First-principles data

With vdW-DF-cx, we obtain for Cd substituting for Al in LiPd4AgAl2 (space group R-3m) (25% Cd) (remark: doubtful) a density of states within about 0.4 eV of the Fermi level of 0.345 states/eV per atom. Calculations on alpha-tin monoxide (space group P4/nmm, #129) with LDA+SOC yield a density of states within about 0.4 eV of the Fermi level of 0.034 states/eV per atom. Calculations on rhombohedral VNbC₂ (space group R3̄m, #166) with revTPSS yield a density of states within about 0.4 eV of the Fermi level of 0.457 states/eV per atom. With r²SCAN+D3(BJ)-ATM, we obtain for neutral V(Sn) in orthorhombic Ag₆InSn (space group Pmm2, #25) (32-atom cell) a density of states within about 0.4 eV of the Fermi level of 0.249 states/eV per atom.